Simulation summary

[r²SCAN+rVV10] corundum-type vanadium sesquioxide (R-3c), Pb-for-vanadium substitution (Pb_V), on 1 of 16 sublattice sites: density of states N(E) averaged over approximately E_F ± 0.4 eV = 0.412 states/eV per atom, DOS spin polarization near E_F = 99.49 %, total spin magnetic moment of the cell = 29 μB, largest local spin magnetic moment μ_spin = 1.722 μB
[HSE06 hybrid DFT] orthorhombic intermetallic Co4Al13 (Pnnm): density of states N(E) averaged over approximately E_F ± 0.4 eV = 0.229 states/eV per atom